Calculated properties

RPBE//r²SCAN+rVV10 gives the etch step (*Si)2(*SiBr)SiBr + HBr(g) → (*Si)(*SiBr)SiBr2 + *SiH (HBr breaking the Si-Si back bond) on Si(100)-(2×1) passivated with one Br per dimer atom (two per dimer) (1.18 nm² surface cell) (remark: not checked against measurements) an adsorption energy before reaction (negative if bound) of 0.09 eV and a reaction energy (from the separated reactants to the product, at the best site found) of 1.52 eV.